CsCl-type RbBr (Pm-3m), (110) surface, 8.6 Å film; PBE+D4; electron affinity (EA) 1.5 eV
Ga6 S2 Se1 Te3, neutral Te on the S site (Te_S) in a sheet, 36-atom cell; HSE06 (remark: doubtful); electron affinity (EA) 3.7 eV
(010)-oriented Al2 As5 Ga3 surface (Cm), 4.0 Å film; PBEsol; electron affinity (EA) 3.8 eV
(110)-oriented zinc blende SiGe surface, 9.8 Å film, hydrogen-capped; HSE06@PBE; electron affinity (EA) 3.2 eV
6H-PbI2 (P3m1), isolated sheet, 3 layers; PBE+D3(BJ); electron affinity (EA) 3.8 eV
TiPtSe3Te (Pm), sheet, 2 layers; r²SCAN+D3(BJ) (remark: doubtful); electron affinity (EA) 5.0 eV
(11-20)-oriented Sb2 Sr1 Zn2 surface (P-3m1), 9.0 Å film; AM05; electron affinity (EA) 2.6 eV
Cr1 Si1 Te3 (R-3), isolated sheet, 3 layers; PBE; electron affinity (EA) 4.5 eV
Mo2 Se1 Te3 (Pmn21), isolated sheet, 2 layers; vdW-DF-C09 (remark: doubtful); electron affinity (EA) 3.7 eV
(010)-oriented Bi3 Sb1 Se3 Te3 surface (Cm), 8.5 Å film; PBE; electron affinity (EA) 3.8 eV
PbGeBr2I2 (P2/m), sheet, 1 layer; HSE03; electron affinity (EA) 4.1 eV
(010)-oriented Ca1 Si1 Sr1 surface (Pnma), 9.8 Å film; PBEsol; electron affinity (EA) 2.6 eV
S1 Te2 Y2, neutral S on the Te site (S_Te) in a sheet, 35-atom cell; PBE; electron affinity (EA) 4.9 eV
(110)-oriented B1 NaH surface, 8.5 Å film; LDA; electron affinity (EA) 1.5 eV
(10-10)-oriented wurtzite CdO surface, 6.3 Å film; PBEsol; electron affinity (EA) 5.3 eV
(010)-oriented S2 Zr1 surface (P21/c), 6.3 Å film; PBEsol; electron affinity (EA) 3.6 eV
(10-10)-oriented wurtzite AlP surface, 13.4 Å film; PBEsol; electron affinity (EA) 4.0 eV
(010)-oriented Hf1 O4 Zr1 surface (Pc), 15.1 Å film; HSE06@PBE; electron affinity (EA) 3.0 eV
(0001)-oriented Rh2 S3 surface (R-3c), 7.9 Å film; HSEsol; electron affinity (EA) 4.9 eV
(001)-oriented Ge1 O2 surface (C2/m), 12.8 Å film; r²SCAN+D3(BJ); electron affinity (EA) 5.6 eV
rhombohedral MoS2, isolated sheet, 3 layers; LDA (remark: doubtful); electron affinity (EA) 4.5 eV; vs measured: MoS2 (P63/mmc): electron affinity 4 eV
(010)-oriented Hf1 O8 Zr3 surface (Immm), 10.4 Å film; B3LYP; electron affinity (EA) 3.8 eV
Pt1 S1 Se3 Sn1 (C2/m), isolated sheet, 1 layer; rev-vdW-DF2 (remark: doubtful); electron affinity (EA) 4.8 eV
(100)-oriented Mg1 O3 Si1 surface (C2/m), 5.2 Å film; PBE+D3(BJ); electron affinity (EA) 3.6 eV